1. F/h-BN (one atom on a free-standing monolayer with a single B vacancy): HSE06-D3(BJ) on r2SCAN+rVV10 geometries (remark: r2SCAN+rVV10 missed the one such barrier measured; only between two bound sites, not for getting free; leaving the opening costs more; partly strain, at r2SCAN+rVV10's lattice constant) permeation barrier across the sheet relative to the landing site 0.93 eV
2. one K atom on defect-free freestanding single-layer 1H-WS2: rev-vdW-DF2 on r2SCAN+rVV10 geometries (remark: not checked against measurements) through-sheet diffusion barrier from where the atom lands 11.32 eV
3. one Bi atom on free-standing monolayer 1H-TaS2 with one S vacancy in the upper face: r2SCAN+rVV10 on rev-vdW-DF2 geometries (remark: not checked against measurements; noisy, as this method makes the sheet falsely magnetic) penetration barrier from above, relative to the landing site 4.91 eV, ΔE‡ for upward passage through the sheet, relative to the landing site on the lower face 3.82 eV
4. single W atom on freestanding monolayer 1H-MoTe2 with a V_Mo defect: rev-vdW-DF2 on r2SCAN+rVV10 geometries (remark: not checked against measurements; a trap on the path costs more to leave; leaving the opening costs more) through-sheet diffusion barrier from where the atom lands 0.25 eV
5. lone Sb atom on a substrate-free pristine 1T-HfS2 single layer: r2SCAN+rVV10 (remark: not checked against measurements; may not be converged) through-sheet diffusion barrier from where the atom lands 3.79 eV
6. isolated Fe atom on unsupported graphene with a tetravacancy centred on one C site, its three neighbours also missing: r2SCAN+rVV10 (remark: not checked against measurements; the atom falls into the opening, which then holds it; a hop in from further out wasn't calculated; leaving the opening costs more) through-sheet diffusion barrier from where the atom lands 0.00 eV
7. one Li atom on a free-standing octahedral (1T) ZrS2 monolayer missing one S atom from the upper face and a nearest S atom from the lower face: rev-vdW-DF2 on r2SCAN+rVV10 geometries (remark: not checked against measurements; the empty opening is metastable; assumes that the spin changes freely) through-sheet diffusion barrier from where the atom lands 1.64 eV
8. single Au atom on unsupported monolayer hexagonal BN with a one-ring, six-atom pore: r2SCAN+rVV10 (remark: not checked against measurements; the atom falls into the opening, which then holds it; leaving the opening costs more) through-sheet diffusion barrier from where the atom lands 0.00 eV
9. Zn single atom + V_S(top) in free-standing GaS monolayer: HSE06+rVV10 on r2SCAN+rVV10 geometries (remark: not checked against measurements; a trap on the path costs more to leave) penetration barrier from above, relative to the landing site 1.56 eV, ΔE‡ for upward passage through the sheet, relative to the landing site on the lower face 1.42 eV
10. Nb adatom on freestanding h-BN monolayer with a one-ring, six-atom pore, 6 rim atoms each bonded to one H: HSE06+rVV10 on r2SCAN+rVV10 geometries (remark: not checked against measurements) through-sheet diffusion barrier from where the atom lands 0.38 eV, trans-sheet penetration energy barrier measured from the deepest adsorption or binding site 0.60 eV
11. Re adatom on a free-standing 1H-MoS2 monolayer with two neighbouring V_S2 column vacancies, top and bottom S missing in each: r2SCAN+rVV10 (remark: not checked against measurements; a trap on the path costs more to leave; leaving the opening costs more) through-sheet diffusion barrier from where the atom lands 1.55 eV
12. lone Sn atom on free-standing defective graphene with a two-atom vacancy: HSE06+rVV10 on r2SCAN+rVV10 geometries (remark: not checked against measurements; a trap on the path costs more to leave; the highest hop lies on one face, not in the crossing; leaving the opening costs more) through-sheet diffusion barrier from where the atom lands 0.46 eV
13. one Cs atom on defect-free freestanding single-layer 1H-MoSe2: rev-vdW-DF2 on r2SCAN+rVV10 geometries (remark: not checked against measurements) through-sheet diffusion barrier from where the atom lands 10.20 eV
14. one V atom on a free-standing octahedral (1T) PtSe2 monolayer missing one Se atom from the upper face and a nearest Se atom from the lower face: r2SCAN+rVV10 (remark: not checked against measurements; may not be converged; a trap on the path costs more to leave; leaving the opening costs more) through-sheet diffusion barrier from where the atom lands 0.58 eV
15. lone nickel atom on a free-standing one-layer 1H-WS2 membrane with one missing S atom in the top face: RPBE on r2SCAN+rVV10 geometries (remark: not checked against measurements) penetration barrier from above, relative to the landing site 5.10 eV, ΔE‡ for upward passage through the sheet, relative to the landing site on the lower face 3.90 eV
16. one V atom on defect-free freestanding single-layer 1H-WS2: r2SCAN+rVV10 (remark: not checked against measurements; assumes that the spin changes freely) through-sheet diffusion barrier from where the atom lands 3.14 eV